Q: What does rev-vdW-DF2 give for the band of the rock of CH3 bonded to Si (the highest in wavenumber of 3 such; 3 modes per cell) at the reacting site after the step O-H* + SiMe3(NMe2) → O-SiMe3* + HNMe2 on OH-terminated Si(111) (one OH per surface Si atom) (lateral cell size 1.2 nm²) (remark: not checked against measurements; an idealized termination; the product may have lower forms)?
A: The infrared intensity (per cell, field normal to the surface) is 47 km/mol.

Task: estimate the HSE06-D3(BJ)//r2SCAN+rVV10 result for the reaction OH* + aniline → NHPh* + H2O (surface group's replacement) on non-crystalline InGaZnO4 bearing 6.9 surface OH groups per nm² (periodic cell with a 1.16 nm² cross section) (remark: not checked against measurements; a higher saddle may lie on the way; one patch of a glass that a learned potential made; the barrier may be largely the molecule's release from another site).
Answer: activation barrier (from the adsorbed state) 0.68 eV, transition-state energy (relative to the separated reactants) -0.53 eV and reverse barrier (from the adsorbed products) 0.29 eV

Q: What does RPBE//rev-vdW-DF2 give for the reaction Ru(C6H6)(chd)* → Ru(chd)* + C6H6* on Ru(10-15) precovered with 5.9 CO per nm² (1.69 nm² cell, chd: 1,3-cyclohexadiene) (remark: an adsorbate's ring lies on the surface, and has nearly left its metal; the barrier may be too high, as the path starts above the reactants' lowest state)?
A: The activation barrier from the adsorbed reactant is 0.57 eV.

Task: estimate the HSE06-D3(BJ)//r2SCAN+rVV10 result for the reaction O-AlMe(OiPr)* + H2O → O-AlMe(OH)* + iPrOH (co-reactant's ligand exchange; following O-H* + AlMe2(OiPr) → O-AlMe(OiPr)* + CH4; the grafted Al is bonded to one O and one OH of the surface) on (101)-oriented alpha-cristobalite SiO2 with a silanol number of 4.9 OH/nm2 (all single silanols) (periodic cell with a 1.63 nm² cross section).
Answer: calculated gap of the thin slab with its surface states (before the step) 6.22 eV, highest occupied level of the slab (before the step, relative to vacuum) -7.50 eV, lowest unoccupied level of the slab (before the step, relative to vacuum) -1.28 eV, calculated gap of the thin slab with its surface states (at the transition state) 6.77 eV, calculated gap of the thin slab with its surface states (after the step, with any gaseous product gone) 6.48 eV and highest occupied level of the slab (after the step, with any gaseous product gone, relative to vacuum) -8.12 eV

Q: What does harmonic transition-state theory on rev-vdW-DF2 give for the reaction Ta((CH3)3CN)(N(CH3)2)2(NH2)* → Ta((CH3)3CN)(N(CH3)2)(NH2)* + N(CH3)2* on N-terminated ε-TaN(10-11) (remark: this method missed its lab check on barriers)?
A: The log10 of the forward rate constant in s⁻¹ (200 °C) is 10.0, the log10 of the forward rate constant in s⁻¹ (300 °C) is 10.7, the log10 of the forward rate constant in s⁻¹ (400 °C) is 11.2 and the log10 of the backward rate constant in s⁻¹ (300 °C, per site at unit coverages) is 0.5.

Task: estimate the rev-vdW-DF2 result for an ordered monolayer of the carboxylic acid C9H18O2 (R-COOH → RCOO* + H*, R = octyl, H* on a surface anion) on pristine (100) face of MgO (packing density 3.79 molecules/nm², 1 per supercell) (remark: this kind of calculation missed its lab check).
Answer: monolayer thickness (from the uncoated surface's top atom to the molecules', not counting H) 9.4 Å

Task: estimate the TASK result for O-deficient site (V_O) with added N close to the a-HfO2/a-InGaZn4O7 interface (at a depth of 1.0 Å in amorphous HfO2 from interface 1) (remark: one site in one model; a metastable level in HSE06; includes a wider rearrangement of the stack; the same calculation in HSE06 missed its lab check).
Answer: transition level above valence band of amorphous InGaZn4O7 (+5/+4) 1.61 eV

Task: estimate the RPBE//r2SCAN+rVV10 result for the reaction Zr* + 4 F* + 3 Si(CH3)3(OCH3)(g) → Zr vacancy + ZrF(OCH3)3(g) + 3 SiF(CH3)3(g) at a top Zr atom (originally bonded to 6 F) on β-phase ZrF4(-111) (lateral cell area of 1.80 nm²) (remark: r2SCAN+rVV10 missed its lab check on which materials etch).
Answer: overall reaction energy per atom removed 0.17 eV

Task: estimate the r2SCAN-D4//ωB97X-D3(BJ) result for the gas-phase dissociative ionization e⁻ + AsH(OiPr)2 → AsH(OiPr) + OiPr⁺ (rearranged) + 2 e⁻ (remark: not checked against measurements).
Answer: thermochemical threshold energy at 0 K 8.63 eV

Task: estimate the r2SCAN meta-GGA result for germanium diffusion via vacancies in zirconium(III) nitride (Fm-3m) (replacing nitrogen, with a nitrogen-site vacancy as its partner) (remark: not checked against measurements; activation energies built on it missed their lab check).
Answer: migration barrier (in all three dimensions) 3.39 eV and top of the highest hop in which the guest moves (above the lowest guest-vacancy pair) 3.39 eV

Task: estimate the r2SCAN meta-GGA result for N on O's site next to Sn on In's site in bixbyite In2O3 (Ia-3) (in its lowest form at each charge) (remark: the pair may not be bound; not checked against measurements).
Answer: relaxation volume (charge +2, Fermi level at the valence band top) 2.0 Å³, relaxation volume (charge +2, Fermi level at the conduction band bottom) 12.8 Å³, slope of the formation energy with tensile biaxial strain in the (001) plane (charge +2, Fermi level at the valence band top, minimum over orientations) -108 meV/%, slope of the formation energy with tensile biaxial strain in the (001) plane (charge +2, Fermi level at the valence band top, maximum over orientations) 102 meV/%, slope of the formation energy with tensile strain under uniaxial stress along [110] (charge +2, Fermi level at the valence band top, minimum over orientations) -56 meV/% and slope of the formation energy with tensile strain under uniaxial stress along [110] (charge +2, Fermi level at the valence band top, maximum over orientations) 74 meV/%

Q: What does r2SCAN+rVV10 give for atomic N adsorbed on GaN(10-10), with one OH on each top Ga and one H on each top N (coverage 1.01 per nm²) (remark: at best metastable, as a reacted form is lower in r2SCAN+rVV10; a bond of the surface opens)?
A: The deformation energy of the surface is 2.47 eV, the interaction energy of the deformed adsorbate and surface is -3.56 eV, the nonlocal dispersion term of the adsorption energy is -0.11 eV, the zero-point energy change on adsorption is 0.10 eV and the highest harmonic wavenumber of the adsorbate is 1140 cm-1.

Q: What does BEEF-vdW on rev-vdW-DF2 geometries give for an ordered monolayer of the phosphonic acid C2H7O3P (R-PO(OH)2 → RPO3H* + ½ H2, R = ethyl) on bare Ni(111) (3.85 molecules per nm², 1 per cell) (remark: not checked against measurements)?
A: The reaction energy per molecule (from the uncoated surface and the gas, negative if favourable) is -1.03 eV and the work function of the uncoated surface is 5.28 eV.

Q: What does r2SCAN meta-GGA give for ZnO:Zr with compensating cation vacancies, layered hexagonal with the layers fixed flat, cation-site fractions 2.08% Zr and 2.08% vacant (σ = 0, single SQS configuration, Zn46ZrO48) (remark: not checked against measurements)?
A: The energy relative to the wurtzite phase is 92.2 meV per formula unit.

Task: estimate the LAK with a full core hole on r2SCAN geometries result for an O atom (neighbours Zn at 2.04 Å (which has 4 O), Ga at 2.07 Å (5 O), In at 2.17 Å (5 O), In at 2.24 Å (6 O)) in amorphous In-Ga-Zn oxide (In:Ga:Zn = 1:3:6) (defect-free, quenched sample 6, 1 eV broadening, energy scale calibrated to ZnO's measured peak) (remark: such values missed their lab check; a learned potential made the glass).
Answer: onset of the O K-edge absorption (where the cross-section reaches 0.25 Mb) 531.82 eV, centroid of the O K-edge absorption (over 528 to 548 eV) 538.10 eV, peak energy of the O K-edge absorption (1st of 3 peaks) 534.1 eV, peak energy of the O K-edge absorption (2nd of 3 peaks) 537.3 eV and peak energy of the O K-edge absorption (3rd of 3 peaks) 543.5 eV

Task: estimate the rev-vdW-DF2 result for an ordered monolayer of the phosphonic acid C18H39O3P (R-PO(OH)2 → RPO3* + H2, R = octadecyl) on bare Ta(110) surface (packing density 3.72 molecules/nm², 2 per supercell) (remark: this kind of calculation missed its lab check; such changes were mostly too negative).
Answer: change in work function on coating -2.66 eV

Task: estimate the r2SCAN+rVV10 result for a free-standing TiO2(001) thin film (rutile, P42/mnm, 10 cation layers) (2×2 cell, 3 O replaced by 2 N, done 2 times on each face per 84 Å²) (remark: not checked against measurements).
Answer: mean cation Bader charge in cation layer 7 (counted from the face with the higher vacuum level) 2.35 e, mean cation Bader charge in cation layer 8 (counted from the face with the higher vacuum level) 2.32 e, mean cation Bader charge in cation layer 9 (counted from the face with the higher vacuum level) 2.24 e and mean cation Bader charge in cation layer 10 (counted from the face with the higher vacuum level) 2.08 e

Q: What does r2SCAN on HSE06 geometries give for the Zn_Sn-Ga_Sn complex in tetragonal rutile tin(IV) oxide (charge -2, spin 1/2, about Cs symmetry, nucleus: Sn with 6 O at 1.99 to 2.11 Å, 3.71 Å from the atom with the most spin)?
A: The net spin on the atom (in its Voronoi cell) is 0.000 electrons.

Task: estimate the r2SCAN on HSE06 geometries result for the Mn_Zr defect in monoclinic zirconium(IV) oxide (charge -2, spin 5/2, about C1 symmetry, nucleus: Mn with 7 O at 2.09 to 2.45 Å, part of the defect and with the most spin) (remark: transition-metal guests' couplings missed their lab check; the orbital term is left out, and may be large).
Answer: isotropic ⁵⁵Mn hyperfine coupling a -139 MHz and axial ⁵⁵Mn hyperfine coupling b (A∥ = a + 2b) -0.76 MHz

Q: What does r2SCAN meta-GGA give for the N_O-Ca_Y complex in cubic yttrium sesquioxide (charge +2, C1 symmetry, local vibrational mode: the only one, mainly a stretch of O-N) (remark: its lab check passed, but had no case like this)?
A: The isotope shift of the harmonic wavenumber (¹⁵N in place of ¹⁴N at the defect's N) is -25.5 cm-1 and the isotope shift of the harmonic wavenumber (¹⁸O in place of ¹⁶O at an O 1.27 Å from the defect's N) is -35.9 cm-1.

Q: What does HISS give for O_i defect in amorphous In-Ga-Zn oxide, cation ratio In:Ga:Zn = 1:4:1 (site whose q = 0 optimized structure is a peroxide, cation distances 1.94 Å (Ga) and 2.22 Å (In) for one O, 1.93 and 2.27 Å (both Ga) for the other) (remark: a learned potential made the glass; not checked against measurements, and a related check on crystals missed; a single hole may be bound too weakly; one site in one model; a lower form of another sort isn't counted)?
A: The transition level below conduction band (0/-1) is 2.10 eV, the transition level below conduction band (-1/-2) is 2.36 eV, the transition level above valence band (0/-1) is 1.92 eV and the transition level above valence band (-1/-2) is 1.66 eV.

Task: estimate the r2SCAN+rVV10 result for an O atom (bonded to H and C, and to Hf of the surface; donating an H bond to O) of intact adsorbed tBuOH on hydroxylated monoclinic HfO2 (-111) facet with 2.3 terminal OH and 2.3 μ-OH groups per nm² (coverage 0.76 × 10¹⁴ cm⁻²).
Answer: bond length O-H 1.00 Å, bond length O-C 1.46 Å, bond length O-Hf (to the surface) 2.32 Å, hydrogen-bond length from H to its acceptor (donated to O) 1.62 Å and height above the adsorbate-free surface's top heavy atom 0.4 Å

Task: estimate the HSE06 hybrid DFT result for O interstitial defect in the vicinity of the monoclinic HfO2(001)/a-SiO2 interface (0.3 Å into the monoclinic HfO2 from interface 2, bonded to 2 Si at charge +2, bonded to 2 Si at charge -2) (remark: one site in one model; the defect moves or rebonds away from this site; this method missed its lab check).
Answer: transition level above valence band of monoclinic HfO2 (0/-2) 2.47 eV, transition level below conduction band of monoclinic HfO2 (0/-2) 3.21 eV, transition level above valence band of amorphous SiO2 (0/-2) 3.08 eV and transition level below conduction band of amorphous SiO2 (0/-2) 4.39 eV

Q: What does r2SCAN+rVV10 give for monolayer CuScP2Se6 in the CuInP2S6 structure (lowest form kept from a search in a 2×1 cell, on the polar form's lattice, space group P21) (remark: not checked against measurements; only roughly relaxed, and may have returned to the polar or another known form)?
A: The energy relative to the polar form is -125.00 meV per 10-atom cell, the magnitude of the electrostatic potential step across it is 0.00 V and the thickness between its outer atomic planes is 3.88 Å.